Within DFT-r2SCAN, LuN2 [Fm-3m] (on the lattice of NpN2) (remark: doubtful) is found to have a second-order elastic constant C$_{11}$ of -66.36 GPa. Nb$_3$Al intermetallic [P4/mmm, No. 123] was studied in DFT-PBEsol, where its average volume per atom equals 17 A^3/atom. Within DFT (LDA), W$_2$Zr$_3$N$_5$ (tungsten zirconium nitride) [P$\bar{6}$m2, No. 187] is found to have an average DOS within approximately ±0.2 eV of the Fermi level of 0.263 states/eV per atom. Within DFT-HSE06, Ni$_4$Zn$_3$ intermetallic [I4/mmm, No. 139] is found to have an average DOS within approximately ±0.2 eV of the Fermi level of 0.495 states/eV per atom.